Calculated properties

When a random alloy of Sn0.619Mo0.381S2 [P-3m1, #164] is calculated with r²SCAN+rVV10, the mean abs. μ_spin in Mo spheres is 0.56 μB.
We ran DFT-r2SCAN on the (001) surface of Cu2 O15 V6 [P-1, #2] (terminated by Cu over Cu and 2 O) and found that its electron work function is 5.34 eV.
When the (110) surface of beta-protactinium hydride [Pm-3n, #223] (terminated by H over Pa) is calculated with DFT-r2SCAN, the electron work function is 2.96 eV.
When an O_i center in chekhovichite (Bi2Te2O5(TeO3)2) is calculated with DFT-HSE06 (remark: further charges may be stable), the (0/2−) level relative to the valence band maximum is 1.73 eV and the (0/2−) level's depth below the conduction band minimum is 2.33 eV.
When an Al_Ge center in As1 Cu1 Ge1 S1 [R3m, #160] is calculated with r²SCAN with HSE06 band edges, the (0/−) level relative to the valence band maximum is 0.07 eV and the (0/−) level's depth below the conduction band minimum is 0.32 eV.
We ran r²SCAN+rVV10 on C1 N2 Y6 [C2/m, #12] and found that its formation energy is -1.01 eV/atom.
We ran r²SCAN with HSE06 band edges on a Lu_i center in lutetium molybdate (Lu2Mo3O12) [Pbcn, #60] and found that its zero-phonon energy for hole capture at a centre of charge +2 is 3.34 eV, its reorganisation energy λ for hole capture by a centre of charge +2 is 1.26 eV, its average phonon energy for hole capture in charge state +2 is 76 meV, its lower limit of the Huang-Rhys parameter for hole capture at q = +2 is 16.7, its classical hole capture barrier (q = +2) is 0.86 eV and its Eem (radiative h⁺ capture, initial charge +2) is 2.08 eV.
When the (100) surface of Ag2 Ge1 Hg1 S2 Te2 [C2, #5] (terminated by Ag over Te) is calculated with r²SCAN+rVV10, the change in distance of the outermost Ag atoms from the slab midplane on relaxation is -1.17 Å.
We ran DFT-HSE06 on the (001) surface of O17 P6 Sr2 [P21, #4] (terminated by O over PO3 (out of PO4), half a layer of P, O (out of PO4) and Sr, from the bulk band edges) and found that its electron affinity (EA) is 1.34 eV.
We ran r²SCAN+rVV10 with HSE06 band edges on a Sn_Sb center in Bi1 Sb3 Se6 [P21/m, #11] (Wyckoff 2e, fractional coordinates (0.94, 0.25, 0.17), defect formation energy minimized over allowed chemical potentials) and found that its formation energy (EF = Eg/2) is 0.05 eV.
We ran r²SCAN+rVV10 on the (0001) surface of Pr3TiSb5 [P63/mcm] (ending in TiSb2 over Pr3Sb3 and, on the other side, ending in Pr3Sb3 over TiSb2) and found that its average surface energy is 1.06 J m-2 and its half the trace of the mean surface stress tensor (tensile positive) is 0.3 N/m.
We ran DFT-r2SCAN on the (010) surface of Sc4ZrN5 [Immm] (ending in Sc4ZrN5 over Sc4ZrN5) and found that its electron work function is 2.37 eV.
We ran r²SCAN+rVV10 on the (001) surface of Sn2H3CPO3Cl2 [P-1, #2] (terminated by Cl over Sn, from the bulk band edges) and found that its ionization potential (IP) is 7.35 eV.
When the (001) surface of B2 Ba1 H11 N1 [Pnma, #62] (terminated by H over 2 H) is calculated with DFT-r2SCAN, the change in distance of the outermost H atoms from the slab midplane on relaxation is -0.04 Å.
When the (001) surface of Ge12 Ni19 [C2, #5] (terminated by 3 Ni over Ni2Ge3, 3 Ni and NiGe3) is calculated with DFT-r2SCAN, the electron work function is 4.35 eV.
When an In_Cd center in Cd1 Se2 Zn1 [I-42d, #122] (at the defect's most favorable μ limit) is calculated with r²SCAN+rVV10 with HSE06 band edges, the formation energy (EF = Eg/2) is -0.21 eV.
When the (10-14) surface of F6 Si1 V1 [R-3, #148] (terminated by F over F and VSiF2, from the bulk band edges) is calculated with r²SCAN+U, the electron affinity (EA) is 2.12 eV.
When the Ta_Zr-Cl_O associate in monoclinic zirconium oxide is calculated with DFT-HSE06 (remark: the host may rearrange around Cl_O(+3)), the association energy (energy released on pairing) for Fermi level at the host's own trapped hole's level is -0.54 eV.
We ran r²SCAN with HSE06 band edges on Ta on In's site in Sr2InTaO6 [P21/c] (remark: further charges may be stable) and found that its (2+/+) level relative to the valence band maximum is 4.79 eV, its (2+/+) level's depth below the conduction band minimum is 1.05 eV, its (+/0) level relative to the valence band maximum is 4.95 eV, its (+/0) level's depth below the conduction band minimum is 0.90 eV, its (0/−) level relative to the valence band maximum is 5.15 eV and its (0/−) level's depth below the conduction band minimum is 0.70 eV.
When a V_Ga center in Ba1 Ca1 Ga4 O8 [Imm2, #44] is calculated with r²SCAN with HSE06 band edges, the ZPL of the conduction-band-to-defect transition (initial charge state +1) is 2.56 eV and the lattice relaxation energy for electron capture by the +1 charge state is 2.91 eV.
When a N_S center in Cu2 Ga2 S1 Se3 [C2, #5] (at the defect's most favorable μ limit) is calculated with r²SCAN with HSE06 band edges, the defect formation energy ΔHD,q (q = 0, EF = EV) is 2.42 eV and the defect formation energy ΔHD,q (q = -1, EF = EV) is 2.46 eV.
When a Co_Sc center in Co1 O6 Sc1 Sm2 [P21/c, #14] (at the defect's most favorable μ limit) is calculated with r²SCAN with HSE06 band edges, the formation energy (EF = Eg/2) is 0.07 eV.
We ran DFT-r2SCAN on the (011) surface of In1 Ru2 Y2 [Immm, #71] (terminated by half a layer of In over YRu) and found that its surface energy σ is 1.42 J m-2.
When the (11-1) surface of C22H24CuN4O4 [P-1, #2] (terminated by O (out of CONH) over half a layer of C2O2H4, 2 C, CH3, CNH (out of CONH) and CH) is calculated with r²SCAN+rVV10, the energy separation of unfilled surface states below the conduction-band bottom is 1.33 eV and the half the trace of the surface stress tensor (tensile positive) is 0.1 N/m.